At the r²SCAN level, bixbyite yttria shows a compression modulus of 149 GPa. In experiments on it, the bulk modulus is 145 GPa.
According to r²SCAN, Ag3Hg2In3Te8 [P-4] has a r2SCAN high-frequency relative permittivity of 11.48.